r²SCAN+rVV10 predicts that substitutionally doped 2H-WS₂ (P63/mmc, Cl on S, site fraction 6.25%, N_Cl = 2.3×10²¹ cm⁻³) (bulk layered crystal, periodic array of neutral dopants, at the undoped r2SCAN+rVV10 lattice, site symmetry 3m) (remark: not checked against measurements) has a mean Cl nearest-neighbour bond length of 2.536 Å, a shift of Cl away from its nominal lattice site of 0.14 Å and a mean undoped-host bond length at the substitution site of 2.409 Å.
r²SCAN+rVV10 gives 2H-WS2 (P63/mmc) with Cl on 1.56% of the S sites (5.7×10²⁰ cm⁻³) (bulk layered crystal, periodic array of neutral dopants, at the undoped r2SCAN+rVV10 lattice, site symmetry 3m) (remark: not checked against measurements) a mean Cl nearest-neighbour bond length of 2.509 Å, a shift of Cl away from its nominal lattice site of 0.11 Å and a mean undoped-host bond length at the substitution site of 2.409 Å.